First-principles data

Within EAM (force field), Fe4Co3Ni9 (R-3m) is found to have an elastic stiffness c44 of 56.91 GPa and a Poisson's ratio (Voigt–Reuss–Hill average) of 0.319. FeCo4Ni2Pd (Pm) was studied in PET-OMat-S (machine-learned potential), where its ΔH_mix relative to FeCo4Pd3 (Pm) and FeCo4Ni3 (Pm) equals 10.59 meV/atom. Within PBEsol, AgCuSnTe3 (P2_1/m) is found to have a near-Fermi-level density of states (DOS, window half-width ≈ 0.4 eV) of 0.462 states/eV per atom. The (001) surface of cotunnite-type MnF2 (Pnma) (10.3 Å film) was studied in N12 (remark: not the ground state; doubtful: the cells may differ in a second way, such as a distortion that only some of them made, so their differences needn't come from the stated change), where its electron affinity χ equals 3.97 eV.